First-principles data

Crystal, Case, Functional, Result
aqueous [Cu(C3H4N2)(OH)], "linear, singlet, ligand bound by 1 ring N, protonated at ring N; ligand, in any protonation state: pyrazole", B3LYP-D4/C-PCM with no outer waters, bond length from Cu to the ligand's ring N 1.887 Å; bond length from Cu to hydroxide 1.841 Å
[Cu(C5H5N)(H2O)2]⁺ dissolved in water, "distorted T-shaped, singlet, ligand bound by 1 ring N; ligand, in any protonation state: pyridine", B3LYP-D4/C-PCM with no outer waters, bond length from Cu to the ligand's ring N 1.926 Å; shortest bond length from Cu to water 1.986 Å; longest bond length from Cu to water 2.280 Å